DFT results

YV2Ru3 (P4/mmm), at 3 GPa | r2SCAN | volume per atom 15.3 Å3/atom
Ga2Al3O8 (C2/m), uniaxial [100] strain of -1.5%, laterally clamped | MACE-MPA-0 (machine-learned potential) | strain energy 1.732 meV atom⁻¹ | applied uniaxial stress (σ > 0 for tension) -3.719 GPa